DFT results

amorphous SiO2 with 4.1 OH per nm², etch step (*O)2SiF2 + HF(g) + H2O(g) → (*O)SiF3 + *OH + H2O(g) (HF breaking the Si-O back bond, with H2O as the proton's relay; once the site has reacted with 1 HF), at a site where one Si atom starts bonded to F at 1.57, F at 1.57, O at 1.61, O at 1.61 Å, 1.45 nm² cell | ωB97M-V//r2SCAN+rVV10 with a CCSD(T) cluster correction (remark: not checked against measurements; one patch of a glass that a learned potential made; one site of one small amorphous model; the surface is metastable, as it has a lower form) | total co-adsorption energy of the two molecules in the initial state, negative for binding: -1.21 eV | reaction energy from the separated reactants to the separated products: -0.55 eV | reaction energy before product desorption, relative to the separated reactants: -1.27 eV | product desorption energy: 0.71 eV